Simulation summary

The etch step (*Si)SiF3 + Cl2(g) → *SiCl + SiClF3(g) (Cl2 breaking the last Si-Si back bond; once the site has reacted with 2 F2) on Si(111), with one F on each top Si atom (1.15 nm² cell) was studied in r²SCAN+rVV10 (remark: an adsorbed atom starts beneath the surface; may include the relief of strain in an etched pit), where its length of the new Si-Cl bond in the product equals 2.11 Å.
Within r²SCAN+rVV10, the etch step Cl(g) → Cl (on the site's own Si), with the surface's Ge-Si parted (the first reaction of Cl• near the Si-Si back bond of (*Ge)(*Si)SiCl2; once the site has reacted with 1 Cl2) on Si0.5Ge0.5(100)-(2×1) with one Cl per dimer atom (1.22 nm² cell) (remark: includes the strain of a crowded layer; one random arrangement of the alloy) is found to have a length of the new Si-Cl bond in the product of 2.05 Å.